First-principles data

- C16H4Cl4N4 (P-1), at 1 GPa: HSE06+D3 maximum distance from Cl to its first-shell neighbors 1.702 Å, change in cell volume -7.502 %